N12 gives the (112̄0) surface plane of LaAuAs [P6₃/mmc, no. 194] (8.8-Å-thick slab) an electron work function of 3.46 eV.
r2SCAN predicts that the (010) surface plane of W₅Ag [Cmmm, no. 65] (13.9-Å-thick slab) has a theoretical E_gap of 0.00 eV.